| compound | space group | case | method | result |
|---|---|---|---|---|
| Ta3W2 | R-3m | - | DFT (LDA) | near-Fermi-level density of states (DOS, window half-width ≈ 0.2 eV) 0.805 states/eV per atom |
| CaAuSb | P63mc | -2.4% uniaxial strain along [1-100] | hybrid DFT (HSE06) | near-Fermi-level density of states (DOS, window half-width ≈ 0.2 eV) 0.029 states/eV per atom; strain-induced change in total energy 4.776 meV/atom; uniaxial stress σ (positive in tension) -2.501 GPa |
| Al2B3N4Sb | Imm2 | - | hybrid DFT (HSE06) | near-Fermi-level density of states (DOS, window half-width ≈ 0.2 eV) 0.064 states/eV per atom |
| FeNiPt2 | P4/mmm | under uniaxial strain of -0.75% in the [001] direction | OFR2 | near-Fermi-level density of states (DOS, window half-width ≈ 0.2 eV) 0.775 states/eV per atom; mean magnitude of the group velocity on the Fermi surface 3.645 10⁵ m/s; spin polarization ratio near the Fermi energy -54.44 %; highest spin moment of any atom 3.199 μ_B; strain-induced change in total energy 0.460 meV/atom; uniaxial stress σ (positive in tension) -1.258 GPa |